Simulation summary

When HP1-SiS2 (at 8 GPa) is calculated with r2SCAN50, the theoretical band-gap energy is 5.59 eV.
We ran SevenNet-0 (machine-learned potential) on rocksalt InAs (Fm-3m, No. 225) and found that its maximum zone-centre vibrational frequency of the computational cell is 123.5 1/cm.
We ran r²SCAN on Rb2CaCd2Te4 (C2/m) (remark: without LO-TO splitting) and found that its highest Γ-point phonon frequency is 193 1/cm.
We ran MACE-MPA-0 (machine-learned potential) on tetragonal AlTiSc2N (P4/mmm, No. 123) and found that its lowest Γ-point phonon frequency excluding acoustic modes (imaginary reported as negative) is 158.6 1/cm.
We ran PBEsol on orthorhombic InAu2 (Cmcm, No. 63) (using the Li2In cell parameters) and found that its N(E) within ~0.2 eV of EF is 0.261 states/eV per atom, its orientationally averaged unscreened plasma frequency is 7.800 eV and its ⟨ρλ⟩ (orientational average) is 10.28 10⁻¹⁶ Ω m².
When cubic MnNbRb2F6 (Fm-3m, No. 225) is calculated with PBEsol+DMFT, the largest paramagnetic-state d-shell local moment at long times is 4.925 Bohr magnetons and the largest equal-time local magnetic moment of any d shell is 4.932 Bohr magnetons.
We ran PBEsol on MgHgO2 (R-3m) and found that its lattice parameter a is 3.200 Å, its c is 17.98 Å, its ρ is 8.026 g/cm^3 and its average nearest-neighbor distance ⟨dNN⟩ is 2.006 Å.
When monoclinic ordered In2Se2.5S0.5 (Cm, No. 8) (+2.4% uniaxial strain parallel to [010]) is calculated with PET-OMat-S+D3(BJ) (machine-learned potential), the lowest Γ-point phonon frequency excluding acoustic modes (imaginary reported as negative) is -25.07 1/cm.
When rhombohedral TiMgN2 (R-3m, No. 166) (at 1.5 GPa) is calculated with revTPSS, the V/N is 9.8 Å³ per atom.
When cubic ZnNb3 (Pm-3m, No. 221) is calculated with HSE06 (remark: without LO-TO splitting), the highest Γ-point phonon frequency is 242 1/cm.
We ran mBEEF on rhombohedral In4Ba3O9 (R3, No. 146) and found that its electron effective mass m* is 0.29 m₀.
When SrMg2H6 (P-31m) (-0.75% biaxial strain in the (11-20) plane) is calculated with HSE06, the theoretical band-gap energy is 3.99 eV.